Computed values

hydroxylated MgO(111) surface (13.1 bridging OH per nm²) after adsorption of 8.7 HCl per nm², 0.92 nm² cell
functional: r2SCAN+rVV10
remark: a rebuilt layer, which a real surface needn't reach; from a provisional projection
⟨ICOHP⟩ of intact Mg–O back bonds before modification (lifted surface Mg bearing 3 added Cl): -1.52 eV
post-modification average ICOHP of the intact back-bonds to O from a raised surface Mg coordinated to 3 added Cl: -1.29 eV

initially bare tetragonal SrTiO3(001), TiO2-ended, after replacing 14.9 O per nm² by S, 1.21 nm² cell
functional: r2SCAN+rVV10
remark: a rebuilt layer, which a real surface needn't reach; from a provisional projection
back-bond strength as mean ICOHP before modification, Sr–O bonds that stay intact at surface Sr bonding to 4 added S: -0.53 eV
ICOHP_avg,after of retained Sr–O back bonds for surface Sr coordinated by 4 added S: -0.64 eV